{"formula": "In2GaAlS6", "sg": "R3, No. 146", "case": "R3 order with 100% unlike pairs", "xc": "DFT (PBEsol)", "energy relative to the R3 order with 75% unlike pairs [meV/atom]": 0.565}